Calculated properties

compound, symmetry, system, observed, method, result
monoclinic NiCo4V3Si4, "Pm, #6", -0.8% (001) biaxial strain, -, GGA-PBE, lattice constant a 5.816 Å; lattice constant b 3.539 Å; lattice constant c 6.891 Å; density 6.553 g/cm³; mean distance to the nearest neighbour 2.317 Å; shortest distance from V to its first shell of neighbours 2.498 Å
rock-salt VC, Fm-3m, at 3 GPa, "VC (NaCl type, Fm-3m) at ambient pressure: band gap 0 eV (a metal, no gap)", GGA-PBEsol, calculated band gap 0.00 eV